Calculated properties

| Formula | Symmetry | Functional | Inversion energy by r2SCAN (negative if inverted) [eV] |
|---|---|---|---|
| Bi2Mg2Sr | P-3m1 | r2SCAN with spin-orbit coupling | 0.59 |
| TlBiHg2Te4 | P-3m1 | r2SCAN with spin-orbit coupling | 0.50 |
| GaSiTe | R-3m | r2SCAN with spin-orbit coupling | 1.19 |
| AsHgK | P4/nmm | r2SCAN with spin-orbit coupling | 0.11 |
| PbSr2 | Pnma | r2SCAN with spin-orbit coupling | 0.29 |
| BaPb | Cmcm | r2SCAN with spin-orbit coupling | -1.60 |
| PoSb2Te2 | P-3m1 | r2SCAN with spin-orbit coupling | -0.13 |
| BiNa2Rb | Pmmn | r2SCAN with spin-orbit coupling | -0.03 |
| Bi2SeTe2 | P-3m1 | r2SCAN with spin-orbit coupling | -0.21 |
| Hg4Te3Se | P-43m | r2SCAN with spin-orbit coupling | -0.77 |
| TeI | P-3m1 | r2SCAN with spin-orbit coupling | -0.24 |
| PbAsTe | P-3m1 | r2SCAN with spin-orbit coupling | -1.62 |
| PbSn2 | I41/amd | r2SCAN with spin-orbit coupling | -2.27 |
| PoSb2Se2 | R-3m | r2SCAN with spin-orbit coupling | -0.15 |
| 1T-TiSe2 | P-3m1 | r2SCAN with spin-orbit coupling | 0.01 |
| Ag2GaTe4Tl | I-4 | r2SCAN with spin-orbit coupling | 0.01 |
| rock-salt SnS | Fm-3m | r2SCAN with spin-orbit coupling | -0.64 |
| Ag2AlTe4Tl | I-4 | r2SCAN with spin-orbit coupling | 0.32 |
| AuBiO2 | P21/m | r2SCAN with spin-orbit coupling | 1.67 |
| GeSe2Tl2 | R-3m | r2SCAN with spin-orbit coupling | 0.24 |
| AuGaTe2 | I-42d | r2SCAN with spin-orbit coupling | -0.32 |
| AsCdLi | P4/nmm | r2SCAN with spin-orbit coupling | 0.42 |
| As2Sn2Sr | R-3m | r2SCAN with spin-orbit coupling | -0.05 |
| CdNa2Sn | P4/nmm | r2SCAN with spin-orbit coupling | 0.14 |